First-principles data

crystal & case & functional & remark & O–Si bond length [Å] & O(surface)-Hf(adsorbate) bond distance [Å] \\
\hline
α-cristobalite SiO2(101) with 4.9 single silanols per nm² & surface O atom (bonded to Si, and to Hf of the adsorbate; 0.4 Å below the adsorbate-free surface's top heavy atom) beside the adsorbed product of the step Hf-O-H* + SiMe3(NMe2) → Hf-O-SiMe3* + HNMe2 (earlier: HfCl4 binds at O-H and loses Cl as HCl, then H2O replaces the grafted group's Cl with OH, releasing HCl (three times)), coverage 0.61 per nm² & r²SCAN+rVV10 & the product may have lower forms & 1.61 & 1.94 \\